a collision-limit estimate on PBE0-D3(BJ) predicts that the gas-phase reaction Si(NMe2)3 → Si(NMe2)2 + NMe2 (remark: not checked against measurements) has a maximum possible log10 k∞ at 200 °C, k∞ in s⁻¹ of -3.3, a maximum possible log10 k∞ at 300 °C, k∞ in s⁻¹ of 0.5 and a maximum possible log10 k∞ at 400 °C, k∞ in s⁻¹ of 3.2.
a collision-limit estimate on ωB97M-V//PBE0-D3(BJ) gives the gas-phase reaction PbH3 → PbH2 + H (remark: not checked against measurements) a maximum possible log10 k∞ at 200 °C, k∞ in s⁻¹ of 0.8, a maximum possible log10 k∞ at 300 °C, k∞ in s⁻¹ of 3.5 and a maximum possible log10 k∞ at 400 °C, k∞ in s⁻¹ of 5.3.
a collision-limit estimate on r2SCAN-D4//PBE0-D3(BJ) gives the gas-phase reaction Si(NMe2)2(OH)2 → Si(NMe2)2(OH) + OH (remark: not checked against measurements) a maximum possible log10 k∞ at 200 °C, k∞ in s⁻¹ of -40.4, a maximum possible log10 k∞ at 300 °C, k∞ in s⁻¹ of -30.1 and a maximum possible log10 k∞ at 400 °C, k∞ in s⁻¹ of -22.8.
a collision-limit estimate on ωB97M-V//PBE0-D3(BJ) predicts that the gas-phase reaction MoI3 → MoI2 + I (remark: not checked against measurements) has a maximum possible log10 k∞ at 200 °C, k∞ in s⁻¹ of -8.3, a maximum possible log10 k∞ at 300 °C, k∞ in s⁻¹ of -3.9 and a maximum possible log10 k∞ at 400 °C, k∞ in s⁻¹ of -0.8.
a collision-limit estimate on ωB97M(2)//PBE0-D3(BJ) gives the gas-phase reaction Co(C2Me2)(CO)2(NO) → Co(C2Me2)(CO)(NO) + CO (C2Me2: 2-butyne) (remark: not checked against measurements; the functionals disagree widely) a maximum possible log10 k∞ at 200 °C, k∞ in s⁻¹ of 4.2, a maximum possible log10 k∞ at 300 °C, k∞ in s⁻¹ of 6.4 and a maximum possible log10 k∞ at 400 °C, k∞ in s⁻¹ of 8.0.
a collision-limit estimate on ωB97M(2)//PBE0-D3(BJ) predicts that the gas-phase reaction Zr(NMe2)3 → Zr(NMe2)2 + NMe2 (remark: not checked against measurements; a ground state's spin is unsure) has a maximum possible log10 k∞ at 200 °C, k∞ in s⁻¹ of -23.4, a maximum possible log10 k∞ at 300 °C, k∞ in s⁻¹ of -16.0 and a maximum possible log10 k∞ at 400 °C, k∞ in s⁻¹ of -10.8.
a collision-limit estimate on CCSD(T)//PBE0-D3(BJ) predicts that the gas-phase reaction SbPhCl2 → SbCl2 + Ph (remark: not checked against measurements) has a maximum possible log10 k∞ at 200 °C, k∞ in s⁻¹ of -12.7, a maximum possible log10 k∞ at 300 °C, k∞ in s⁻¹ of -7.1 and a maximum possible log10 k∞ at 400 °C, k∞ in s⁻¹ of -3.2.
a collision-limit estimate on PBE0-D3(BJ) predicts that the gas-phase reaction ReI → Re + I (remark: not checked against measurements; a ground state's spin is unsure) has a maximum possible log10 k∞ at 200 °C, k∞ in s⁻¹ of -10.7, a maximum possible log10 k∞ at 300 °C, k∞ in s⁻¹ of -6.4 and a maximum possible log10 k∞ at 400 °C, k∞ in s⁻¹ of -3.4.
a collision-limit estimate on ωB97M(2)//PBE0-D3(BJ) predicts that the gas-phase reaction TiCpEt3 → TiCpEt2 + Et (remark: not checked against measurements) has a maximum possible log10 k∞ at 200 °C, k∞ in s⁻¹ of -4.3, a maximum possible log10 k∞ at 300 °C, k∞ in s⁻¹ of -0.1 and a maximum possible log10 k∞ at 400 °C, k∞ in s⁻¹ of 2.8.
a collision-limit estimate on ωB97M(2)//PBE0-D3(BJ) gives the gas-phase reaction Hf(MeCp)Me3 → Hf(MeCp)Me2 + Me (remark: not checked against measurements) a maximum possible log10 k∞ at 200 °C, k∞ in s⁻¹ of -18.1, a maximum possible log10 k∞ at 300 °C, k∞ in s⁻¹ of -11.8 and a maximum possible log10 k∞ at 400 °C, k∞ in s⁻¹ of -7.3.
a collision-limit estimate on ωB97M(2)//PBE0-D3(BJ) gives the gas-phase reaction Ir(hfac)(CO)2 → Ir(hfac)(CO) + CO (hfac: hexafluoroacetylacetonato) (remark: not checked against measurements) a maximum possible log10 k∞ at 200 °C, k∞ in s⁻¹ of -13.9, a maximum possible log10 k∞ at 300 °C, k∞ in s⁻¹ of -8.2 and a maximum possible log10 k∞ at 400 °C, k∞ in s⁻¹ of -4.3.
a collision-limit estimate on PBE0-D3(BJ) predicts that the gas-phase reaction InBr3(AsH3) → InBr3 + AsH3 (remark: not checked against measurements) has a maximum possible log10 k∞ at 200 °C, k∞ in s⁻¹ of 11.0, a maximum possible log10 k∞ at 300 °C, k∞ in s⁻¹ of 12.1 and a maximum possible log10 k∞ at 400 °C, k∞ in s⁻¹ of 12.8.
a collision-limit estimate on CCSD(T)//PBE0-D3(BJ) predicts that the gas-phase reaction AsF → As + F (remark: not checked against measurements) has a maximum possible log10 k∞ at 200 °C, k∞ in s⁻¹ of -28.2, a maximum possible log10 k∞ at 300 °C, k∞ in s⁻¹ of -20.6 and a maximum possible log10 k∞ at 400 °C, k∞ in s⁻¹ of -15.3.
a collision-limit estimate on PBE0-D3(BJ) gives the gas-phase reaction MgMeCl → MgCl + Me (remark: not checked against measurements) a maximum possible log10 k∞ at 200 °C, k∞ in s⁻¹ of -10.7, a maximum possible log10 k∞ at 300 °C, k∞ in s⁻¹ of -5.8 and a maximum possible log10 k∞ at 400 °C, k∞ in s⁻¹ of -2.3.
a collision-limit estimate on ωB97M(2)//PBE0-D3(BJ) gives the gas-phase reaction WF5(OiPr) → WF5 + OiPr (remark: not checked against measurements) a maximum possible log10 k∞ at 200 °C, k∞ in s⁻¹ of -24.0, a maximum possible log10 k∞ at 300 °C, k∞ in s⁻¹ of -16.3 and a maximum possible log10 k∞ at 400 °C, k∞ in s⁻¹ of -10.9.
a collision-limit estimate on CCSD(T)//PBE0-D3(BJ) gives the gas-phase reaction MgCl(NH2) → MgCl + NH2 (remark: not checked against measurements) a maximum possible log10 k∞ at 200 °C, k∞ in s⁻¹ of -21.1, a maximum possible log10 k∞ at 300 °C, k∞ in s⁻¹ of -14.4 and a maximum possible log10 k∞ at 400 °C, k∞ in s⁻¹ of -9.7.